Computed values

When (cyclopentadienyl)tris(dimethylamido)hafnium adsorbed on a full inhibitor layer of butyltrihydroxysilane (bound by Si(nBu)(OH)3 → SiC4H11O3* + ½ H2; 5.4 per nm²), less one molecule per cell, on clean W(110) surface (simulation cell cross-section 1.48 nm²) is calculated with rev-vdW-DF2//r2SCAN+rVV10 (remark: not checked against measurements; the reference layer relaxed to a lower form), the energy change on adsorption of the intact molecule (negative if bound) is -0.67 eV. When the reaction [C8H17O3P]H* + HfCl4 → [C8H17O3P]HfCl3* + HCl at a full inhibitor layer of octylphosphonic acid (bound by OctPO3H2 + OH* → PC8H18O3* + H2O; 4.1 per nm²) on amorphous SiO2 with 4.1×10¹⁴ OH/cm² (at a gas pressure of 10 Pa, in a 1.45 nm² simulation cell) is calculated with transition-state theory on r2SCAN+rVV10 (remark: not checked against measurements; a chelated product may be lower; a higher saddle may lie on the way; from a constrained structure, not a true saddle; one patch of a glass that a learned potential made; the separated products may be too high; the slab has a lower form; the top may be a constrained point on the way into the layer; with estimated vibrations), the log10 of the net rate per site in s⁻¹ at 150 °C, ignoring competing reactions is -2.3, the log10 of the net rate per site in s⁻¹ at 250 °C, ignoring competing reactions is -2.0 and the log10 of the net rate per site in s⁻¹ at 350 °C, ignoring competing reactions is -1.7. When HfCl4 adsorbed on a full inhibitor layer of imidazole (bound by imidazole → C3H3N2* + ½ H2; 6.1 per nm²), less one molecule per cell, on bare Cu(111) (1.48 nm² cell) is calculated with r2SCAN+rVV10 (remark: not checked against measurements), the energy change on adsorption of the intact molecule (negative if bound) is -0.87 eV. When the reaction [C7H7N]H* + Hf(NMe2)4 → [C7H7N]Hf(NMe2)3* + HNMe2 (Hf(NMe2)4 = tetrakis(dimethylamido)hafnium) at a full inhibitor layer of p-toluidine (bound by toluidine + OH* → C7H8N* + H2O; 4.2 per nm²), less one molecule per cell, on amorphous HfO2 with 6.7×10¹⁴ OH/cm² (simulation cell cross-section 1.19 nm²) is calculated with r2SCAN+rVV10 (remark: not checked against measurements; an unconfirmed saddle; one patch of a glass that a learned potential made; other bonds change too), the TS energy relative to separated reactants is 1.10 eV and the ΔE‡ (from the adsorbed state) is 2.05 eV. When the reaction Si-H* + HfCp(NMe2)3 → Si-Hf(C5H5)(NMe2)2* + HNMe2 (HfCp(NMe2)3 = (cyclopentadienyl)tris(dimethylamido)hafnium) on β-Si3N4(0001) with 6.0 Si-H and 6.0 NH per nm² (1.50 nm² cell) is calculated with optB88-vdW//r2SCAN+rVV10 (remark: not checked against measurements; the gaseous product is hardly bound there), the E(adsorbed products) − E(separated reactants) is 0.72 eV. When (cyclopentadienyl)tris(dimethylamido)zirconium adsorbed on clean TiN(100) surface (simulation cell cross-section 1.16 nm²) is calculated with RPBE//r2SCAN+rVV10 (remark: not checked against measurements; crowded by its periodic images), the energy change on adsorption of the intact molecule (negative if bound) is 1.44 eV. When the reaction CoCp2 → C10H9Co* + H* (by C-H scission; CoCp2 = bis(cyclopentadienyl)cobalt) at a full inhibitor layer of butanethiol (bound by BuSH → C4H9S* + ½ H2; 6.1 per nm²), less one molecule per cell, on bare Co(0001) (1.47 nm² cell, gas at 10 Pa) is calculated with transition-state theory on optB88-vdW//r2SCAN+rVV10 (remark: not checked against measurements; a higher saddle may lie on the way; an unconfirmed saddle; with estimated vibrations), the lg(k_rev/s⁻¹), T = 250 °C is 7.6 and the log10 of the probability of reaction per gas-surface collision at 250 °C is -13.1. When the reaction C2H5S* → C2H5* + S* at a full inhibitor layer of diethyl sulfide (bound by Et2S → C2H5S* + C2H5*; 2.5 per nm²) on clean Ru(0001) surface (simulation cell cross-section 1.57 nm²) is calculated with r2SCAN+rVV10, the net Bader charge of the reacting Ru atom at the TS is 0.12 e, the net Bader charge of the reacting C atom at the TS is -0.14 e and the net Bader charge of the reacting S atom at the TS is -0.43 e. When the reaction [C2H3O2]* + MoCl5 → Cl* + [C2H3O2]MoCl4 at a full inhibitor layer of acetic acid (bound by AcOH + OH* → C2H3O2* + H2O; 3.4 per nm²) on amorphous WO3 with 4.1 OH per nm² (a model of tungsten's native oxide) (1.46 nm² cell, gas at 10 Pa) is calculated with transition-state theory on r2SCAN+rVV10 (remark: not checked against measurements; from a constrained structure, not a true saddle; one patch of a glass that a learned potential made; with estimated vibrations), the log10 A (s⁻¹), reaction from the adsorbed state, 400 °C is 13.2 and the log10 k_fwd (k_fwd in s⁻¹, adsorbed reactant) at 400 °C is -0.7. When the reaction Ru(dmbd)(CO)3 → Ru(dmbd)(CO)2* + CO (Ru(dmbd)(CO)3 = tricarbonyl(2,3-dimethylbutadiene)ruthenium) on 4H-SiC(0001), with one H on each top Si atom (0.98 nm² cell) is calculated with rev-vdW-DF2//r2SCAN+rVV10 (remark: not checked against measurements; on the hexagonally stacked one of this polytype's two terraces), the E(adsorbed products) − E(separated reactants) is 1.11 eV, the reaction energy to the fully separated products, referenced to the separated reactants is 1.22 eV and the energy of desorption of the volatile product is 0.11 eV. When the reaction O-H* + MoF6 → O-MoF5* + HF (with that O pulled off the surface in the product's settled form) on hydroxylated hexagonal La2O3(0001) slab with a surface OH concentration of 10.0 nm⁻² (simulation cell cross-section 1.20 nm²) is calculated with r2SCAN+rVV10 (remark: an unconfirmed saddle; the slab has a lower form; the surface has many forms, and lower ones may exist), the lower bound on the imaginary frequency of the transition state is 85 1/cm. We ran HSE06-D3(BJ)//r2SCAN+rVV10 on the reaction Ge-H* + MoO2Cl2 → Ge-(MoO2Cl2·H)* on dimerized (100) face of Si0.5Ge0.5 (2×1 reconstruction, every dimer atom singly H-terminated) (simulation cell cross-section 1.22 nm²) (remark: not checked against measurements; one random arrangement of the alloy) and found that its E(adsorbed products) − E(separated reactants) is -0.40 eV. We ran transition-state theory on optB88-vdW//r2SCAN+rVV10 on the reaction MoF6 → MoF4* + F* + F* at a full inhibitor layer of acetylacetone (enol) (bound by Hacac → C5H7O2* + ½ H2; 3.3 per nm²) on clean Mo(110) surface (at a gas pressure of 10 Pa, in a 1.54 nm² simulation cell) (remark: not checked against measurements; each molecule is taken to wait as the bound ion; the inhibitors move aside, over an unknown barrier; with estimated vibrations) and found that its lg(k_rev/s⁻¹), T = 400 °C is 10.5. We ran optB88-vdW//r2SCAN+rVV10 on the reaction Ru(tmm)(CO)3 → C7H5O3Ru* + H* (by C-H scission, and then H2O leaves to the gas; Ru(tmm)(CO)3 = tricarbonyl(trimethylenemethane)ruthenium) at a full inhibitor layer of butylphosphonic acid (bound by BuPO3H2 → PC4H10O3* + H*; 2.8 per nm²) on OH-terminated wz-CoO(0001), 5.7 bridge-bonded OH per nm², a model for cobalt's native oxide (simulation cell cross-section 1.40 nm²) (remark: not checked against measurements; this method nearly closes the oxide's gap) and found that its E(adsorbed products) − E(separated reactants) is 1.31 eV and its reaction energy to the fully separated products, referenced to the separated reactants is 2.11 eV. When the reaction N-H* + Hf(MeCp)2Me(OMe) → N-Hf(MeCp)2(OMe)* + CH4 (Hf(MeCp)2Me(OMe) = methoxo(methyl)bis(methylcyclopentadienyl)hafnium) on Si(100)-(2×1) surface with one NH2 and one H per dimer and all NH2 groups aligned on one side of the row (simulation cell cross-section 1.18 nm²) is calculated with HSE06-D3(BJ)//r2SCAN+rVV10 (remark: r2SCAN+rVV10 missed its lab check on barriers), the TS energy relative to separated reactants is 0.21 eV.